K5PuO6 (C2/m) was studied in r2SCAN, where its NN Pu–O separation equals 2.00 Å and its NN K–O separation equals 2.63 Å.

C12H14Cl4N4O2Pt (P-1) was studied in r2SCAN+rVV10, where its mean Bader effective charge Q_B of Pt equals 0.62 e, its mean Bader effective charge Q_B of C equals 0.44 e, its mean Bader effective charge Q_B of O equals -1.24 e, its mean Bader effective charge Q_B of N equals -1.34 e, its mean Bader effective charge Q_B of H equals 0.29 e and its mean Bader effective charge Q_B of Cl equals -0.55 e.

Co1 Rb1 Te3 Ti1 (P21/m) was studied in r2SCAN+rVV10, where its average volume per atom equals 29.2 Å^3/atom.

Within r2SCAN, Ga7 La2 Pt1 (P-4m2) is found to have an ε_1 at 633 nm of -7.4 and an ε_2 at 633 nm of 31.

Within r2SCAN, Cu1 Mg1 Pd1 Si1 (F-43m) is found to have a C_abs/V of a small sphere in water (400–700 nm) of 14 μm²/μm³ and a C_abs/V of a small sphere in water (700–1350 nm) of 14 μm²/μm³.

Na5 O4 Pb1 (Pmmn) was studied in r2SCAN, where its mean Bader effective charge Q_B of Na equals 0.85 e, its mean Bader effective charge Q_B of Pb equals 1.33 e and its mean Bader effective charge Q_B of O equals -1.39 e.

Within r2SCAN, In2TeO6 (P321) is found to have a linear pressure coefficient of E_g of 53.1 meV/GPa, a calculated change in band gap per unit volumetric strain of -8.74 eV, a calculated change in the smallest direct energy gap per unit volumetric strain of -8.65 eV and a hydrostatic bulk modulus of 165 GPa.

Within r2SCAN shifted to the HSE06 gap, Al1 Ba1 O6 Ru1 (P312) is found to have a real part of the refractive index at 589 nm with the electric field perpendicular to c of 2.68 and a refractive index at 589 nm for light polarized along c of 2.77.

LiCuMnCl4 (Imma) was studied in r2SCAN+U shifted to the HSE06 gap, where its optical absorption edge at 1 μm⁻¹ (direct transitions only) equals 3.98 eV, its calculated blueshift of the absorption onset from the bandgap equals 0.18 eV, its optical absorption edge at 10 μm⁻¹ (direct transitions only) equals 4.62 eV, its absorption coefficient at 589 nm from direct transitions equals 0.00 per μm and its ideal solar cell efficiency η (thickness L = 0.5 μm, direct absorption) equals 0.0 %.

Br8 Ce1 Na1 Sn2 (P2/m) was studied in r2SCAN+U shifted to the HSE06 gap, where its optical absorption edge at 1 μm⁻¹ (direct transitions only) equals 3.78 eV, its calculated blueshift of the absorption onset from the bandgap equals 0.41 eV, its optical absorption edge at 10 μm⁻¹ (direct transitions only) equals 4.54 eV, its absorption coefficient at 589 nm from direct transitions equals 0.00 per μm and its ideal solar cell efficiency η (thickness L = 0.5 μm, direct absorption) equals 0.4 %.

O8 Sr3 Ti2 V1 (P-3m1) was studied in r2SCAN+U, where its average vanadium spin moment with its induced spin polarisation included equals 3 μ_B.

Ni1 Pt2 Rh1 (Cmmm) was studied in r2SCAN, where its magnetic moment on the nickel atom equals 1.11 μ_B, its magnetic moment on the rhodium atom equals 0.32 μ_B and its magnetic moment on the platinum atom equals 0.19 μ_B.

Within r2SCAN, Ag1 Al1 Mg2 S4 (I-42m) is found to have an electron mass m* in the basal (ab) plane of 0.27 m₀ and an electron m* (∥ c) of 0.28 m₀.

L12 Pt3Cd was studied in r2SCAN, where its electric field gradient V_zz at Cd equals 0.00 ×10²¹ V/m².

Within r2SCAN, C4 Sc1 Ta2 Ti1 (P2/m) is found to have a PDOS(E_F) of scandium 3d orbitals per eV per atom of Sc of 0.14, a PDOS(E_F) of titanium 3d orbitals per eV per atom of Ti of 0.36, a PDOS(E_F) of tantalum 5d orbitals per eV per atom of Ta of 0.26 and a PDOS(E_F) of carbon 2p orbitals per eV per atom of C of 0.14.

Ge1 Mg6 Pb2 (Immm) was studied in HSE06, where its calculated VBM–CBM gap equals 0.26 eV.

Within r2SCAN + SOC, O7 Ru2 Sb2 (Fd-3m) is found to have a SOC-induced valence-band spin splitting of 0.00 meV, a valence-band spin-splitting coefficient α of 0.00 eV Å, a SOC-induced conduction-band spin splitting of 0.00 meV and a spin-splitting parameter α of the conduction band of 0.00 eV Å.

Within r2SCAN, As3 Sb2 Sc6 Te1 (C2/m) is found to have a resistivity–mean free path product along the worst axis of 39.2 ×10⁻¹⁶ Ω m².

Within r2SCAN+rVV10, Ag2 Ge1 In1 Se4 (Pmn21) is found to have a mean Ag Bader volume of 23.6 Å³, a mean In Bader volume of 22.4 Å³, a mean Ge Bader volume of 18.5 Å³ and a mean Se Bader volume of 31.1 Å³.

Bi2 Cs3 K2 Rb1 (P3m1) was studied in r2SCAN+rVV10, where its average volume per atom equals 50.8 Å^3/atom.

Within HSE06, C1 Gd3 O2 (Immm) is found to have a calculated VBM–CBM gap of 0.00 eV.

Within HSE06, RbCeCuSe3 (Cmcm) is found to have a calculated E_g (direct) of 1.80 eV and a calculated band gap including spin-orbit coupling of 1.56 eV.

Within r2SCAN, Ca2 Mn1 Se3 (Pnma) is found to have an electron effective mass for density of states calculations of 0.78 m₀, a conduction-band effective DOS at 300 K of 1.7e+19 cm⁻³, an energy of the next same-spin conduction band above the lowest conduction band of 0.01 eV, an effective mass (holes) of 2.3 m₀, a hole density-of-states effective mass of 1.9 m₀ and an effective density of states at the valence band edge at 300 K of 6.8e+19 cm⁻³.

Within r2SCAN shifted to the HSE06 gap + SOC, Ba2PoO (P4/nmm) is found to have a refractive index extrapolated to infinite wavelength of 2.35, an ε_∞ of 5.50, a RI at 589 nm of 2.60, a long-wavelength birefringence of 0.099, a Δn at 589 nm of 0.225 and an optical absorption edge at 1 μm⁻¹ (direct transitions only) of 1.97 eV.